formula; symmetry; method; ΔH_f [eV atom⁻¹]
BiCaLi; I4/mmm, #139; PBEsol; -0.71